{"compound": "AlN", "space_group": "P6₃mc", "system": "Cr_Al at a c-type screw threading dislocation, b = [0001], line direction [0001], lowest-energy core found, one defect every 10.0 Å along the line", "method": "HSE06 on r2SCAN geometries", "remark": "not checked against measurements", "stable q (core site, EF − EV = Eg/2) [e]": -1, "most stable charge state in the bulk with the Fermi level at mid-gap [e]": 0.00, "(0/-1) transition level above the bulk valence band maximum for the defect at the dislocation core [eV]": 2.72, "(-1/-2) transition level above the bulk valence band maximum for the defect at the dislocation core [eV]": 3.84, "ε(+2/+1) − E_VBM in the bulk [eV]": 0.12, "ε(+1/0) − E_VBM in the bulk [eV]": 2.47}
{"compound": "cation-codoped polar orthorhombic Hf₀.₅Zr₀.₅O₂ containing Sr (3.12% of cation sites) and W (3.12% of cation sites)", "system": "zero external stress, single Hf₁₅Zr₁₅SrWO₆₄ SQS cell, concerted ferroelectric switching by O migration across the cation layers via Pbcm", "method": "r2SCAN+rVV10", "remark": "not checked against measurements", "activation barrier for ferroelectric switching [meV per formula unit]": 141.6, "ΔE(reversed − initial), same dopant site occupancy [meV per formula unit]": 2.0, "ferroelectric polarization Ps along c, half of the total reversal 2P_s [μC/cm²]": 67.7}